GGA-PBEsol run on beta-CCuNS (space group P63mc, No. 186), Zr substituting for Cu, 1 in 8 finished: net spin magnetization integrated over the cell = 3 μ_B, max. atomic spin moment ms = 0.694 μ_B
r²SCAN run on Ge5SiV3 (space group C2, No. 5) finished: average volume per atom = 14.1 A^3/atom
HSE06 run on (010)-oriented Pb5S2Se3 surface (space group Immm, No. 71), 12.1 Å film finished: electron affinity χ = 3.07 eV
GGA-PBEsol run on ceria (CeO2) (space group Fm-3m), Na substituting for Ce, 1 in 16 finished: cell parameter a = 5.403 Å, average nearest-neighbor distance at the 8-coordinate dopant site = 2.438 Å, volumetric strain based on volume per atom = 0.255 %
HSE06 run on Sr3CaAl8 (space group R3m) finished: D(E) averaged from about 0.4 eV below to about 0.4 eV above EF = 0.464 states/eV per atom
rVV10 run on MoO6TeZn (space group P21212, No. 18), free-standing 2D crystal, 1 layer finished: electron affinity χ = 5.07 eV
GGA-PBEsol run on Ag12GaSn3 (space group P4/mmm), neutral Ag vacancy (site 1 of 5), 32-atom cell finished: D(E) averaged from about 0.4 eV below to about 0.4 eV above EF = 0.310 states/eV per atom
HSE06+D3 run on Pt2S2Se4Zr (space group Cm, No. 8) finished: cell parameter a = 18.30 Å, lattice parameter b = 3.664 Å, unit-cell parameter c = 5.888 Å, calculated density = 7.246 g/cc, mean nearest-neighbour (NN) spacing = 2.468 Å, β (conventional cell) = 90.90 deg
r²SCAN run on nickel germanide (Ni2Ge) (space group P63/mmc, No. 194), Ta substituting for Ge, 1 in 12 finished: D(E) averaged from about 0.4 eV below to about 0.4 eV above EF = 0.537 states/eV per atom
r²SCAN run on NbPt3Ni8 intermetallic (space group P3m1, No. 156), neutral Ni vacancy defect (site 1 of 4), 36-atom cell finished: D(E) averaged from about 0.4 eV below to about 0.4 eV above EF = 1.018 states/eV per atom, spin polarization near the Fermi level = -46.91 %, net spin magnetization integrated over the cell = 13.2 μ_B, max. atomic spin moment ms = 0.806 μ_B
TM run on molybdenum silicide (MoSi2), thin film exposing the (101) face, about 12 Å thick, with As for the outermost Si finished: work function = 4.70 eV
GGA-PBEsol run on SiSn (space group I-4m2) finished: D(E) averaged from about 0.4 eV below to about 0.4 eV above EF = 0.115 states/eV per atom
r2SCAN+rVV10 run on rock-salt NZr, O substituting for N, 1 in 16 finished: D(E) averaged from about 0.4 eV below to about 0.4 eV above EF = 0.311 states/eV per atom
optB88-vdW run on HfZr3Al2C2 (space group P3m1) finished: D(E) averaged from about 0.4 eV below to about 0.4 eV above EF = 0.383 states/eV per atom
r²SCAN run on Ba3ZrRu2O9 (space group P63/mmc), Sb substituting for Ru, 1 in 4 (remark: doubtful) finished: substitutional energy = -1.06 eV
r²SCAN run on potassium copper oxide (K2CuO2), thin film exposing the (110) face, about 11 Å thick (on the ordered crystal's own axes), with Co for the outermost Cu finished: E_vac − E_VBM = 4.03 eV